Computed values

monoclinic Cu2CdSnTeSe3 (Cm) by r2SCAN meta-GGA => magnetic moment per atom 0.00 μB/atom